First-principles data

Formula  System  Theory  Remark  per-cell infrared absorption intensity for light polarized normal to the surface [km/mol]
otherwise H-covered Si(001)-2×1  band of the umbrella of SiH3 bonded to Ge (one mode per cell) at the reacting site after the step SiH3Cl(g) → SiH3* + Cl* (at neighbouring atoms of two dimers in one row (bare Ge and bare Ge)), 2.4 nm² cell  r2SCAN+rVV10  not checked against measurements; this method's intensities are noisy on Si and Ge, and weak ones by twofold or more; the product may have lower forms  130